Relaxed structures from a DFT study of Nb on N's site in free-standing monolayer h-BN

They can include metastable forms and reference structures, such as a clean host or a free molecule. Learned potentials proposed many of the starting structures, and made any amorphous part.

A slab (B81N80Nb, charge +1, net moment 1 μB), relaxed in r2SCAN+rVV10:
162
Lattice="22.4948 0 0 -11.2474 19.4811 0 0 0 16" pbc="T T F"
Nb -0.536 1.138 6.97
B 1.227 2.15 8.13
N 2.475 1.429 8.393
N 1.225 3.592 8.389
N 20.005 1.462 8.476
B 3.739 2.159 8.486
B -1.283 2.274 8.535
N 3.738 3.6 8.458
B 2.49 4.322 8.477
B 4.994 4.326 8.538
N 7.508 18.766 8.527
N 10.018 18.76 8.464
B -11.169 19.398 8.528
B 8.742 19.478 8.498
B 2.522 0 8.644
B 17.492 0.006 8.586
N 4.987 1.441 8.599
N 17.498 1.452 8.627
B 6.244 2.164 8.626
B 18.722 2.189 8.621
N 6.242 3.605 8.59
B 0.012 4.348 8.642
N 2.492 5.763 8.578
N 4.994 5.767 8.572
B 3.747 6.489 8.597
B 6.246 6.491 8.63
N 3.746 7.931 8.649
B 6.252 15.148 8.647
N 6.257 16.599 8.604
N 8.756 16.592 8.594
B 5.001 17.318 8.632
B 7.501 17.31 8.567
B 10.007 17.284 8.595
N 5.006 18.766 8.626
B 5.007 0.001 8.7
B 14.995 0.005 8.688
N 7.492 1.443 8.694
N 14.998 1.447 8.726
B 8.745 2.165 8.715
B 16.237 2.174 8.724
N 8.743 3.607 8.702
B 7.495 4.328 8.65
N 0.004 5.775 8.738
N 7.494 5.769 8.66
B 1.255 6.5 8.678
B 8.745 6.491 8.726
N 1.251 7.937 8.738
N 6.246 7.933 8.661
N 8.745 7.934 8.747
B 2.502 8.66 8.707
B 4.998 8.655 8.665
B 7.497 8.654 8.711
N 2.501 10.101 8.739
N 4.999 10.098 8.689
N 7.498 10.098 8.724
B 3.751 10.822 8.715
B 6.249 10.819 8.703
N 3.752 12.267 8.72
N 6.251 12.264 8.698
B 5.001 12.986 8.696
B 7.5 12.981 8.708
N 2.505 14.433 8.747
N 5.004 14.432 8.675
N 7.503 14.429 8.671
B 8.752 15.139 8.676
B 3.752 15.153 8.698
N 3.756 16.599 8.68
B 2.502 17.319 8.721
N -7.494 18.761 8.748
N 2.504 18.763 8.719
B 7.501 0.002 8.751
B 9.999 0.002 8.773
B 12.497 0.003 8.753
N 9.995 1.444 8.751
N 12.497 1.445 8.764
B 11.244 2.166 8.767
B 13.742 2.169 8.771
N -1.25 3.646 8.822
N 11.244 3.608 8.782
N 13.745 3.609 8.817
N 16.245 3.611 8.806
N 18.746 3.613 8.785
B 9.993 4.329 8.752
B 12.492 4.331 8.823
B 17.486 4.339 8.85
N 9.994 5.771 8.77
B 11.243 6.493 8.833
B 0.004 8.661 8.834
B 9.995 8.654 8.812
N 9.996 10.098 8.822
B 1.253 10.824 8.801
B 8.747 10.817 8.768
N 1.253 12.267 8.808
N 8.749 12.263 8.756
B 2.503 12.988 8.758
B 9.999 12.978 8.797
N 0.005 14.433 8.844
N 10.001 14.427 8.756
B 11.251 15.137 8.812
B 1.253 15.154 8.786
N -1.246 16.598 8.841
N 1.255 16.598 8.769
N 11.252 16.591 8.756
B -2.496 17.319 8.84
B 0.003 17.319 8.795
N -9.966 18.739 8.815
N -4.998 18.761 8.771
N -2.499 18.761 8.79
N 0.002 18.762 8.775
B 14.989 4.334 8.851
B -2.513 4.357 8.873
N -2.502 5.784 8.927
N 12.494 5.772 8.862
N 14.994 5.773 8.917
N 17.494 5.774 8.941
B -1.246 6.501 8.871
B 13.741 6.494 8.915
N -1.246 7.937 8.902
N 11.244 7.935 8.859
B 12.493 8.656 8.921
N 0.003 10.101 8.856
N 12.495 10.099 8.937
B -1.246 10.825 8.921
B 11.245 10.817 8.881
N -1.246 12.267 8.918
N 11.247 12.263 8.873
B 0.004 12.989 8.859
B 12.497 12.979 8.926
N -2.496 14.433 8.931
N 12.497 14.427 8.909
B -8.742 15.139 8.942
B -3.745 15.154 8.938
B -1.246 15.154 8.874
N -8.74 16.586 8.916
N -6.247 16.598 8.914
N -3.747 16.598 8.886
B -9.981 17.289 8.857
B -7.49 17.315 8.875
B -4.994 17.318 8.86
B -3.756 6.505 8.96
B 16.24 6.497 8.959
N -3.749 7.941 8.993
N 13.744 7.936 8.954
N 16.244 7.937 9.004
B -5.002 8.662 9.014
B -2.497 8.662 8.964
B 14.992 8.658 8.996
N -4.998 10.103 9.03
N -2.496 10.102 8.974
N 14.995 10.1 9.015
B -6.249 10.822 9.029
B -3.747 10.825 9.007
B 13.744 10.819 8.983
N -6.247 12.265 9.026
N -3.746 12.267 9.001
N 13.746 12.264 8.983
B -7.497 12.982 9.003
B -4.996 12.988 9.009
B -2.496 12.989 8.955
N -7.495 14.427 8.983
N -4.997 14.432 8.983
B -6.244 15.151 8.968

A slab (B81N80Nb, charge +1, net moment 3 μB), relaxed in r2SCAN+rVV10:
162
Lattice="22.4948 0 0 -11.2474 19.4811 0 0 0 16" pbc="T T F"
N -4.99 18.756 6.85
B 10.004 -0.002 6.914
N 5.012 1.442 6.901
N 7.504 1.442 6.904
N 9.999 1.443 6.92
N 12.495 1.443 6.947
B 6.264 2.166 6.944
B 8.754 2.166 6.931
B 11.247 2.167 6.936
N 13.738 3.611 6.941
B 14.982 4.336 6.946
N 14.987 5.778 6.944
N -4.995 14.427 6.941
B -6.243 15.145 6.942
B -3.742 15.146 6.932
N -6.242 16.59 6.905
N -3.743 16.59 6.894
B -7.486 17.303 6.94
B -4.989 17.31 6.875
B -2.491 17.312 6.905
N -7.483 18.749 6.9
N -2.493 18.757 6.887
N 0.004 18.757 6.947
B -6.229 19.476 6.864
B -3.737 19.479 6.872
B 12.499 -0.001 6.968
B 14.996 0.002 7.044
N 2.533 1.423 6.966
N 14.989 1.444 6.994
B 3.782 2.162 6.996
B 13.739 2.168 6.956
B 16.228 2.17 7.009
N 6.245 3.605 7.04
N 8.745 3.609 6.979
N 11.242 3.61 6.95
N 16.232 3.612 6.969
B 7.499 4.331 7.042
B 9.995 4.333 6.984
B 12.489 4.334 6.951
B 17.472 4.34 6.997
N 9.992 5.775 7.027
N 12.49 5.777 6.97
N 17.485 5.779 6.972
B 11.242 6.499 7.014
B 13.737 6.501 6.963
B 16.233 6.502 6.955
B 18.73 6.503 7.014
N -3.754 7.939 7.015
N 11.242 7.942 7.05
N 13.74 7.943 6.985
N 16.239 7.943 6.964
B 12.491 8.665 7.029
B 14.989 8.665 6.978
B 17.489 8.663 6.986
N -5.001 10.103 6.991
N 14.992 10.107 6.994
B -6.252 10.825 6.987
B -3.749 10.82 7.011
B 13.742 10.828 7.03
N -6.25 12.268 6.983
N -3.746 12.262 6.993
N 13.744 12.273 7.044
B -7.499 12.988 7.004
B -4.996 12.983 6.97
B -2.495 12.981 7.008
N -7.498 14.434 6.991
N -2.494 14.425 6.972
B -1.243 15.146 6.989
B -8.745 15.152 7.046
N -8.745 16.602 7.032
N -1.243 16.59 6.951
N 1.256 16.592 7.037
B 0.006 17.313 6.975
N 2.503 18.759 7.022
B -8.71 19.456 7.004
N 17.478 1.448 7.092
N 18.721 3.617 7.083
B 19.957 4.347 7.135
N -2.512 5.778 7.081
N 7.494 5.77 7.112
B 8.746 6.496 7.091
N -1.251 7.923 7.148
N 8.744 7.938 7.137
B -2.502 8.654 7.07
B 9.994 8.663 7.11
N -2.498 10.094 7.057
N 9.996 10.107 7.147
N 12.493 10.108 7.058
B -1.248 10.816 7.096
B 11.245 10.829 7.117
N -1.245 12.258 7.065
N 11.247 12.275 7.149
B 0.005 12.981 7.092
B 12.496 12.993 7.104
N 0.006 14.424 7.052
N 2.505 14.427 7.146
N 12.498 14.443 7.123
B 1.255 15.148 7.078
N 3.756 16.596 7.138
B 2.504 17.315 7.065
N 5.003 18.764 7.128
B 17.492 0.008 7.172
B 18.705 2.18 7.162
N 3.742 3.589 7.199
B 5.003 4.324 7.158
N 4.994 5.759 7.24
B -1.26 6.486 7.173
B 6.249 6.49 7.194
N 6.246 7.931 7.229
B -0.002 8.647 7.202
B 7.497 8.659 7.197
N 0.001 10.088 7.168
N 7.498 10.103 7.223
B 1.251 10.814 7.196
B 8.748 10.828 7.201
N 1.253 12.257 7.159
N 3.753 12.261 7.231
N 8.751 12.274 7.231
B 2.503 12.983 7.18
B 5.002 12.988 7.242
B 10 12.996 7.211
N 5.006 14.434 7.229
B 3.754 15.152 7.173
B 11.253 15.162 7.215
B -9.986 17.318 7.157
B 5.003 17.32 7.174
N -9.976 18.78 7.191
N -1.296 3.621 7.321
N -0.007 5.743 7.299
B 1.244 6.476 7.331
B 3.747 6.476 7.307
N 1.246 7.914 7.283
N 3.744 7.917 7.299
B 2.498 8.646 7.284
B 4.997 8.65 7.267
N 2.499 10.088 7.252
N 4.999 10.094 7.265
B 3.75 10.817 7.252
B 6.249 10.823 7.251
N 6.253 12.269 7.258
B 7.503 12.995 7.258
N 7.509 14.445 7.279
N 10.005 14.446 7.254
B 6.254 15.158 7.256
B 8.758 15.169 7.294
N 6.259 16.606 7.25
N 8.768 16.626 7.344
N 11.258 16.619 7.271
B 7.504 17.328 7.303
N 7.509 18.776 7.297
B 19.985 0.026 7.408
N 19.945 1.464 7.38
B 1.356 2.066 7.367
B -0.039 4.313 7.384
B 2.503 4.297 7.384
N 2.488 5.734 7.379
B 10.018 17.346 7.37
B 0.075 0.014 7.512
N 1.218 3.524 7.534
N 10.037 18.826 7.49
B 21.107 2.225 7.676
Nb 0.181 1.86 9.15

A slab (B81N80Nb, charge +1, net moment 5 μB), relaxed in r2SCAN+rVV10:
162
Lattice="22.4948 0 0 -11.2474 19.4811 0 0 0 16" pbc="T T F"
B 9.999 0.001 6.819
B 12.497 0.001 6.817
B 14.994 0.001 6.848
N 9.998 1.444 6.82
N 12.498 1.444 6.818
N 14.998 1.444 6.85
B 8.75 2.166 6.832
B 11.248 2.166 6.815
B 13.745 2.166 6.829
N 8.748 3.608 6.828
N 11.248 3.608 6.813
N 13.747 3.608 6.826
B 7.502 4.332 6.843
B 9.999 4.331 6.816
B 12.496 4.331 6.815
B 14.993 4.332 6.841
N 7.499 5.772 6.831
N 9.998 5.772 6.811
N 12.497 5.772 6.811
N 14.997 5.772 6.831
B 6.253 6.496 6.84
B 8.75 6.495 6.815
B 11.248 6.494 6.807
B 13.745 6.495 6.815
B 16.242 6.496 6.841
N 3.75 7.935 6.848
N 6.249 7.936 6.822
N 8.749 7.937 6.808
N 11.248 7.937 6.805
N 13.747 7.937 6.81
N 16.246 7.936 6.825
B -5.001 8.659 6.828
B -2.501 8.66 6.849
B 2.502 8.66 6.848
B 5.002 8.659 6.825
B 7.5 8.658 6.81
B 9.999 8.658 6.805
B 12.497 8.658 6.806
B 14.995 8.659 6.813
N -4.999 10.1 6.817
N -2.5 10.099 6.827
N 0 10.099 6.832
N 2.5 10.099 6.824
N 5 10.1 6.812
N 7.499 10.101 6.806
N 9.998 10.101 6.807
N 12.497 10.101 6.809
N 14.996 10.101 6.811
B -6.25 10.822 6.813
B -3.75 10.823 6.817
B -1.25 10.823 6.822
B 1.25 10.823 6.821
B 3.751 10.823 6.813
B 6.25 10.822 6.808
B 8.749 10.821 6.808
B 11.248 10.82 6.812
B 13.746 10.821 6.813
N -6.249 12.266 6.818
N -3.75 12.265 6.813
N -1.25 12.265 6.811
N 1.25 12.265 6.811
N 3.75 12.265 6.809
N 6.25 12.266 6.811
N 8.749 12.266 6.819
N 11.248 12.266 6.827
N 13.746 12.266 6.824
B -7.498 12.985 6.829
B -4.999 12.986 6.818
B -2.5 12.987 6.811
B 0 12.987 6.808
B 2.5 12.987 6.809
B 5 12.986 6.812
B 7.499 12.985 6.822
B 9.998 12.983 6.836
B 12.497 12.983 6.839
N -5 14.431 6.828
N -2.5 14.431 6.811
N 0 14.43 6.804
N 2.501 14.431 6.81
N 5.001 14.431 6.822
N 7.5 14.431 6.845
B 6.249 15.149 6.844
B -3.749 15.151 6.823
B -1.25 15.152 6.807
B 1.25 15.152 6.807
B 3.749 15.151 6.82
N -3.751 16.596 6.834
N -1.25 16.596 6.809
N 1.251 16.596 6.809
N 3.752 16.596 6.83
B -2.499 17.317 6.823
B 0 17.317 6.809
B 2.499 17.317 6.82
N -2.501 18.761 6.829
N 0 18.761 6.812
N 2.501 18.761 6.825
B 5.005 0 6.934
B 7.501 0.001 6.852
B 17.49 0 6.93
N 4.998 1.444 6.943
N 7.497 1.444 6.854
N 17.497 1.444 6.938
B 6.255 2.167 6.888
B 16.241 2.167 6.884
N 6.248 3.608 6.879
N 16.247 3.608 6.876
B 5.007 4.334 6.912
B 17.488 4.334 6.909
N -2.499 5.771 6.94
N 2.5 5.771 6.942
N 4.999 5.772 6.877
N 17.496 5.771 6.876
B -1.253 6.499 6.933
B 1.253 6.499 6.934
B 3.755 6.497 6.885
B 18.741 6.497 6.884
N -3.749 7.935 6.85
N -1.25 7.933 6.877
N 1.25 7.933 6.877
B 0 8.66 6.861
N -7.5 14.431 6.851
N 9.999 14.43 6.872
N 12.497 14.43 6.874
B -6.248 15.149 6.851
B 8.748 15.145 6.88
B 11.248 15.143 6.907
B 13.747 15.145 6.884
N -8.749 16.596 6.939
N -6.251 16.597 6.878
N 6.252 16.596 6.873
N 8.75 16.595 6.936
B -7.495 17.311 6.933
B -4.997 17.316 6.863
B 4.998 17.316 6.858
B 7.496 17.311 6.928
N -5.001 18.761 6.879
N 5.002 18.761 6.874
B 3.766 2.171 7.022
B 18.729 2.171 7.018
N 3.75 3.608 6.995
N 18.746 3.608 6.991
B 2.514 4.34 7.023
B 19.982 4.34 7.02
N 0 5.769 6.986
N 11.248 16.594 6.99
B 9.995 17.299 7.017
B 12.5 17.299 7.019
N -7.501 18.761 6.985
N 7.501 18.761 6.98
B 0 4.347 7.109
B -8.733 19.472 7.107
B 8.733 19.472 7.105
N 2.502 1.44 7.158
N 19.993 1.44 7.154
N -1.248 3.611 7.156
N 1.249 3.612 7.159
N -9.993 18.759 7.156
N 9.994 18.759 7.155
B 1.332 2.212 7.388
B 21.163 2.212 7.385
B 11.247 19.386 7.385
Nb -0.002 1.442 9.196

A slab (B81N80Nb, charge +2, net moment 2 μB), relaxed in HSE06:
162
Lattice="22.4557 0 0 -11.2278 19.4472 0 0 0 16" pbc="T T F"
B 7.498 -0.002 7.022
B 9.984 -0.001 7.007
B 12.472 -0.001 7.007
B 14.958 -0.002 7.022
N 5.012 1.441 7.044
N 7.495 1.441 7.015
N 9.983 1.441 6.999
N 12.472 1.441 6.999
N 14.96 1.441 7.016
N 17.444 1.441 7.045
B 6.267 2.166 7.042
B 8.745 2.165 7.012
B 11.228 2.165 7.003
B 13.711 2.165 7.013
B 16.189 2.166 7.044
N 8.737 3.605 7.035
N 11.228 3.605 7.022
N 13.718 3.605 7.037
B 9.985 4.329 7.043
B 12.471 4.329 7.044
B 0 17.282 7.048
N -2.493 18.724 7.022
N 0 18.724 7.014
N 2.493 18.724 7.021
N 2.544 1.426 7.129
N 19.911 1.426 7.131
B 3.8 2.168 7.104
B 18.655 2.168 7.106
N 6.246 3.605 7.085
N 16.209 3.605 7.088
B 7.5 4.33 7.077
B 14.955 4.33 7.08
N 7.49 5.766 7.123
N 9.982 5.767 7.081
N 12.474 5.767 7.083
N 14.965 5.766 7.127
B 8.74 6.49 7.118
B 11.228 6.49 7.1
B 13.715 6.49 7.121
N 11.228 7.929 7.142
N 0 14.398 7.141
N 2.496 14.399 7.15
B -3.741 15.119 7.143
B -1.247 15.119 7.119
B 1.247 15.119 7.118
B 3.741 15.119 7.141
N -3.742 16.563 7.097
N -1.247 16.561 7.071
N 1.247 16.561 7.07
N 3.743 16.563 7.095
B -4.983 17.28 7.101
B -2.491 17.281 7.059
B 2.491 17.281 7.058
B 4.983 17.28 7.099
N -4.986 18.725 7.052
N 4.986 18.725 7.051
B -6.216 19.443 7.068
B 6.216 19.443 7.068
N 3.755 3.599 7.228
N 18.701 3.598 7.231
B 5.018 4.331 7.174
B 17.438 4.331 7.177
N 4.998 5.762 7.225
N 17.458 5.761 7.229
B 6.253 6.49 7.183
B 16.203 6.49 7.187
N 6.242 7.924 7.209
N 8.736 7.928 7.158
N 13.72 7.928 7.161
N 16.213 7.924 7.214
B 5 8.646 7.244
B 7.493 8.649 7.192
B 9.983 8.65 7.166
B 12.473 8.65 7.167
B 14.963 8.649 7.196
B 17.456 8.646 7.249
N -4.993 10.081 7.246
N 4.993 10.081 7.241
N 7.488 10.087 7.214
N 9.982 10.09 7.202
N 12.474 10.09 7.204
N 14.967 10.087 7.218
B -3.746 10.801 7.248
B 3.746 10.801 7.244
B 6.242 10.805 7.226
B 8.736 10.808 7.218
B 11.228 10.808 7.219
B 13.72 10.808 7.221
B 16.213 10.805 7.231
N -6.241 12.246 7.229
N -3.744 12.239 7.22
N -1.248 12.235 7.218
N 1.248 12.235 7.216
N 3.744 12.239 7.217
N 6.241 12.246 7.225
N 8.736 12.251 7.242
N 13.72 12.251 7.245
B -7.487 12.965 7.238
B -4.991 12.961 7.211
B -2.495 12.959 7.197
B 0 12.958 7.191
B 2.495 12.959 7.194
B 4.991 12.961 7.207
B 7.487 12.965 7.234
N -7.489 14.412 7.239
N -4.991 14.403 7.184
N -2.495 14.399 7.152
N 4.991 14.403 7.181
N 7.489 14.412 7.236
B -6.235 15.119 7.197
B 6.235 15.119 7.194
N -6.237 16.565 7.166
N 6.237 16.565 7.164
B -7.474 17.274 7.203
B 7.475 17.274 7.202
N -7.477 18.723 7.155
N 7.477 18.723 7.155
B -8.695 19.428 7.225
B 8.695 19.428 7.226
B 3.762 6.487 7.292
B 18.693 6.487 7.295
N -3.747 7.916 7.289
N -1.249 7.907 7.346
N 1.249 7.907 7.345
N 3.747 7.916 7.285
B -2.503 8.642 7.307
B 0 8.639 7.327
B 2.503 8.642 7.304
N -2.496 10.074 7.276
N 0 10.07 7.286
N 2.497 10.074 7.273
B -1.249 10.799 7.261
B 1.249 10.799 7.26
N 11.228 12.253 7.253
B 9.981 12.967 7.262
B 12.474 12.967 7.263
N 9.983 14.417 7.292
N 12.473 14.417 7.293
B -8.733 15.126 7.272
B 8.734 15.126 7.27
B 11.228 15.126 7.316
N -8.738 16.583 7.282
N 8.738 16.583 7.281
B -9.979 17.286 7.348
B 9.979 17.286 7.348
B 1.392 2.117 7.427
B 21.065 2.117 7.428
B 0 4.335 7.43
B 2.544 4.33 7.387
B 19.912 4.33 7.389
N -2.501 5.748 7.377
N 0 5.741 7.401
N 2.501 5.748 7.375
B -1.26 6.484 7.379
B 1.26 6.484 7.378
N 11.228 16.588 7.363
N -9.981 18.773 7.401
N 9.981 18.773 7.401
N -1.251 3.562 7.529
N 1.252 3.563 7.528
B 11.228 19.425 7.512
Nb 0.001 2.292 9.001

A slab (B81N80Nb, charge +1, net moment 1 μB), relaxed in HSE06:
162
Lattice="22.4557 0 0 -11.2278 19.4472 0 0 0 16" pbc="T T F"
Nb -0.532 1.131 7.043
B 1.219 2.145 8.213
N 2.467 1.428 8.465
N 19.974 1.46 8.514
N 1.222 3.584 8.467
N 3.73 3.594 8.539
N 10.004 18.728 8.523
B 8.73 19.445 8.549
B 17.463 0.006 8.604
N 4.977 1.439 8.65
N 17.469 1.449 8.631
B 3.729 2.156 8.556
B 18.691 2.185 8.64
B -1.277 2.269 8.598
N 6.229 3.599 8.643
B 2.484 4.313 8.56
B 4.984 4.318 8.611
N 6.248 16.57 8.646
B 4.993 17.288 8.649
B 7.49 17.281 8.617
N 4.999 18.733 8.629
N 7.498 18.734 8.57
B -11.149 19.366 8.601
B 2.517 0.001 8.706
B 4.998 0.002 8.732
B 7.488 0.002 8.742
B 9.981 0.002 8.729
B 12.476 0.003 8.703
B 14.97 0.005 8.664
N 7.478 1.441 8.702
N 9.977 1.442 8.715
N 12.475 1.443 8.709
N 14.972 1.445 8.689
B 6.231 2.161 8.665
B 8.729 2.162 8.707
B 11.224 2.163 8.72
B 13.718 2.165 8.719
B 16.209 2.17 8.7
N 8.727 3.601 8.704
N 11.224 3.602 8.736
B 0.011 4.34 8.707
B 7.48 4.32 8.683
B 9.976 4.322 8.731
N 2.487 5.751 8.659
N 4.983 5.756 8.651
N 7.48 5.759 8.7
B 1.252 6.488 8.743
B 3.739 6.477 8.679
B 6.234 6.479 8.694
B 8.729 6.48 8.741
N 3.739 7.917 8.727
N 6.234 7.919 8.727
B 4.989 8.639 8.738
B 4.993 12.964 8.747
N 2.501 14.408 8.747
N 4.996 14.408 8.717
N 7.49 14.405 8.729
B 3.746 15.127 8.714
B 6.242 15.123 8.696
B 8.736 15.113 8.732
N 1.253 16.569 8.729
N 3.75 16.57 8.681
N 8.742 16.564 8.654
B 0.003 17.289 8.743
B 2.498 17.289 8.695
B 9.991 17.255 8.655
N 0.002 18.729 8.721
N 2.5 18.731 8.682
N 13.721 3.604 8.757
N 16.216 3.606 8.771
N 18.712 3.607 8.797
B 12.47 4.324 8.766
B 14.963 4.327 8.795
B 17.454 4.332 8.83
N 0.003 5.765 8.794
N 9.976 5.761 8.753
N 12.472 5.762 8.802
B 11.223 6.482 8.793
B 13.717 6.484 8.846
N 1.249 7.923 8.791
N 8.729 7.92 8.766
N 11.225 7.921 8.823
B 2.498 8.644 8.768
B 7.483 8.639 8.757
B 9.977 8.639 8.806
N 2.497 10.083 8.787
N 4.99 10.081 8.757
N 7.484 10.08 8.774
N 9.979 10.081 8.824
B 1.251 10.806 8.819
B 3.745 10.804 8.77
B 6.237 10.8 8.765
B 8.732 10.798 8.8
N 1.251 12.246 8.808
N 3.746 12.246 8.764
N 6.24 12.243 8.759
N 8.733 12.242 8.797
B 0.004 12.967 8.829
B 2.498 12.966 8.773
B 7.486 12.959 8.763
B 9.981 12.955 8.826
N 0.004 14.408 8.801
N 9.983 14.402 8.8
B -1.244 15.128 8.817
B 1.251 15.128 8.758
B 11.232 15.111 8.848
N -3.74 16.568 8.839
N -1.244 16.568 8.782
N 11.233 16.562 8.81
B -4.985 17.288 8.84
B -2.492 17.288 8.791
N -7.481 18.728 8.789
N -4.99 18.728 8.772
N -2.494 18.729 8.753
N -1.25 3.639 8.878
B -2.511 4.35 8.902
N -2.5 5.775 8.942
N 14.967 5.763 8.851
N 17.462 5.765 8.906
B -3.751 6.495 8.94
B -1.246 6.491 8.899
B 16.21 6.487 8.9
N -1.245 7.924 8.912
N 13.72 7.922 8.882
N 16.215 7.924 8.932
B -2.495 8.648 8.941
B 0.003 8.647 8.857
B 12.471 8.641 8.866
B 14.966 8.643 8.92
N -2.493 10.085 8.933
N 0.003 10.084 8.861
N 12.474 10.081 8.889
N 14.969 10.083 8.939
B -3.741 10.806 8.944
B -1.245 10.807 8.893
B 11.226 10.798 8.864
B 13.721 10.8 8.924
N -3.74 12.246 8.931
N -1.244 12.246 8.875
N 11.228 12.241 8.872
N 13.723 12.242 8.938
B -4.987 12.965 8.94
B -2.492 12.967 8.893
B 12.476 12.956 8.913
N -4.987 14.406 8.923
N -2.492 14.407 8.865
N 12.477 14.401 8.917
B -8.725 15.112 8.943
B -6.233 15.123 8.932
B -3.739 15.127 8.879
N -8.724 16.556 8.942
N -6.235 16.568 8.901
B -9.962 17.258 8.907
B -7.476 17.284 8.893
N -9.948 18.706 8.881
N -3.745 7.928 8.955
B -4.994 8.648 8.952
N -4.99 10.085 8.957
B -6.238 10.803 8.954
N -6.236 12.244 8.955
B -7.483 12.959 8.952
N -7.481 14.401 8.952

A slab (B81N80Nb, net moment 2 μB), relaxed in HSE06:
162
Lattice="22.4557 0 0 -11.2278 19.4472 0 0 0 16" pbc="T T F"
Nb -0.002 1.414 6.761
B 1.308 2.21 8.325
B 21.148 2.21 8.33
B 11.229 19.379 8.385
N 2.513 1.443 8.632
N 19.943 1.444 8.634
B 2.497 -0.001 8.746
B 19.959 -0.001 8.743
N -1.255 3.611 8.726
N 1.255 3.612 8.718
N -9.978 18.713 8.73
N 9.978 18.712 8.724
B 3.748 2.161 8.847
B 0 4.323 8.802
B 18.708 2.161 8.852
N 3.746 3.602 8.912
N 18.71 3.602 8.921
B -2.495 4.322 8.916
B 2.495 4.322 8.907
B -9.979 17.288 8.948
B 9.979 17.287 8.944
N -7.489 18.731 8.933
N 7.489 18.73 8.929
B 4.988 0.001 8.996
B 17.467 0.001 8.994
N 4.992 1.441 8.973
N 17.464 1.441 8.975
B 4.989 4.32 9.035
B 17.467 4.32 9.044
N 0 5.755 9
N 2.495 5.759 9.047
N 11.228 16.567 9.002
B -7.488 17.291 9.039
B 7.488 17.291 9.032
B 7.483 0 9.127
B 14.973 0 9.126
N 7.484 1.441 9.12
N 14.972 1.441 9.121
B 6.237 2.161 9.06
B 16.219 2.161 9.064
N 6.238 3.601 9.077
N 16.218 3.601 9.084
B 7.484 4.321 9.137
B 14.972 4.321 9.143
N -2.495 5.758 9.056
N 4.99 5.76 9.104
N 17.466 5.76 9.115
B -3.741 6.479 9.121
B -1.246 6.476 9.074
B 1.247 6.476 9.069
B 3.741 6.479 9.111
B -8.733 15.13 9.139
B 8.733 15.13 9.132
B 11.228 15.13 9.112
N -8.733 16.568 9.059
N -6.24 16.57 9.12
N 6.24 16.57 9.112
N 8.733 16.568 9.052
B -4.992 17.288 9.128
B 4.992 17.288 9.122
N -4.993 18.728 9.089
N 4.993 18.728 9.086
B 9.98 0 9.181
B 12.476 0 9.181
N 9.98 1.441 9.178
N 12.476 1.44 9.179
B 8.732 2.161 9.156
B 11.228 2.161 9.184
B 13.724 2.161 9.158
N 8.732 3.601 9.162
N 11.228 3.601 9.188
N 13.724 3.601 9.166
B 9.98 4.321 9.184
B 12.476 4.321 9.187
N 7.485 5.762 9.162
N 9.98 5.762 9.197
N 12.476 5.762 9.2
N 14.971 5.762 9.17
B 6.236 6.481 9.156
B 8.732 6.482 9.193
B 11.228 6.483 9.209
B 13.724 6.482 9.199
B 16.22 6.481 9.166
N -3.742 7.92 9.179
N -1.247 7.917 9.156
N 1.247 7.917 9.152
N 3.742 7.92 9.169
N 6.237 7.922 9.191
N 8.732 7.923 9.213
N 11.228 7.923 9.226
N 13.723 7.923 9.22
N 16.219 7.922 9.202
B -4.989 8.641 9.205
B -2.494 8.639 9.188
B 0 8.638 9.175
B 2.494 8.639 9.181
B 4.989 8.641 9.195
B 7.484 8.643 9.213
B 9.98 8.644 9.228
B 12.476 8.644 9.231
B 14.972 8.643 9.221
N -4.99 10.083 9.227
N -2.494 10.081 9.219
N 0 10.08 9.212
N 2.495 10.081 9.212
N 4.99 10.083 9.217
N 7.485 10.084 9.226
N 9.98 10.085 9.235
N 12.476 10.085 9.239
N 14.971 10.084 9.235
B -6.237 10.804 9.233
B -3.742 10.803 9.229
B -1.247 10.801 9.224
B 1.247 10.801 9.22
B 3.742 10.803 9.22
B 6.237 10.804 9.223
B 8.733 10.806 9.228
B 11.228 10.806 9.233
B 13.723 10.806 9.235
N -6.238 12.246 9.228
N -3.743 12.244 9.233
N -1.248 12.243 9.234
N 1.248 12.243 9.231
N 3.743 12.244 9.224
N 6.238 12.245 9.218
N 8.733 12.247 9.216
N 11.228 12.247 9.216
N 13.723 12.247 9.222
B -7.485 12.967 9.214
B -4.99 12.966 9.223
B -2.495 12.964 9.23
B 0 12.964 9.231
B 2.495 12.964 9.225
B 4.991 12.966 9.214
B 7.485 12.967 9.205
B 9.98 12.968 9.199
B 12.475 12.968 9.203
N -7.486 14.408 9.181
N -4.992 14.407 9.203
N -2.496 14.405 9.219
N 0 14.405 9.224
N 2.496 14.405 9.214
N 4.991 14.407 9.194
N 7.486 14.408 9.173
N 9.981 14.409 9.155
N 12.475 14.409 9.158
B -6.239 15.129 9.171
B -3.744 15.127 9.2
B -1.248 15.126 9.216
B 1.248 15.125 9.213
B 3.744 15.127 9.193
B 6.239 15.129 9.163
N -3.744 16.567 9.175
N -1.248 16.566 9.202
N 1.248 16.566 9.2
N 3.744 16.567 9.169
B -2.496 17.287 9.183
B 0 17.286 9.199
B 2.496 17.287 9.179
N -2.497 18.727 9.169
N 0 18.727 9.191
N 2.497 18.727 9.167
